Calculated properties

With RPBE//rev-vdW-DF2, we obtain for MoO2I2* → MoO2I* + I* on Mo(321) precovered with 10.8 H/nm² (1.11 nm² cell) (remark: the layer rearranges into a higher form than its reference, and a lower one may exist) a TS energy vs. gas-phase reactant of -2.67 eV and a coverage-induced shift of the transition-state energy from its clean-surface value, both relative to the gas phase of 1.99 eV. With RPBE//rev-vdW-DF2, we obtain for the reaction Rh(C2H4)2(Cp)* → Rh(cyclo[CCHCHCHCH])(C2H4)2* + H* on Rh(211) precovered with 7.9 NH per nm² (1.78 nm² cell) a TS energy vs. gas-phase reactant of 1.78 eV. Calculations on the reaction Ir(EtCp)(cod)* → Ir(cyclo[CCH2CH2CHCHCH2CH2CH])(EtCp)* + H* on Ir(211) precovered with 5.5 H per nm² (1.82 nm² cell, cod: 1,5-cyclooctadiene) with RPBE//rev-vdW-DF2 (remark: the barrier may be far too high, as the path may not begin at the reactant's lowest pose; any barrier to entering the layer is left out) yield a TS energy vs. gas-phase reactant of 1.56 eV. Calculations on MeCp–SiI3 bond breaking, cyclo[C(CH3)(SiI3)CHCHCHCH]* → (MeCp)* + SiI3*, on Si-terminated HfSi (210) (lattice parameters b < c < a) with r²SCAN+rVV10//rev-vdW-DF2 (remark: the same calculation in rev-vdW-DF2 missed its lab check; it probably has a faster way to split; further bonds break past the saddle) yield a TS energy vs. gas-phase reactant of -1.81 eV.